Crystal  Symmetry  System  Theory  Remark  Result
RuNiCu9Al  P3m1  -  SG4  -  DOS near E_F (about ±0.4 eV) 0.619 states/eV per atom
Ga2Sn2Bi  I4/mmm  (1 0 1) surface, 11.2 Å film  PBEsol+D3(BJ)  -  DOS near E_F (about ±0.2 eV) 0.457 states/eV per atom
Ti5CrN6  C2/m  (0 1 0) surface, 13.3 Å film  BLYP  not the ground state  electron work function 2.72 eV
ZrNiCuAl  F-43m  -  r2SCAN+rVV10+SOC  -  DOS near E_F (about ±0.4 eV) 0.443 states/eV per atom